| formula | space group | functional | zero-frequency electronic refractive index | high-frequency dielectric constant | n at 589 nm | birefringence in the long-wavelength limit | 589 nm birefringence | direct optical absorption onset E_onset at 1 μm⁻¹ [eV] |
|---|---|---|---|---|---|---|---|---|
| ErTb₂N₃ | No. 164 | r²SCAN shifted to the HSE06 gap | 3.11 | 9.69 | 2.92 | 0.004 | 0.008 | 1.25 |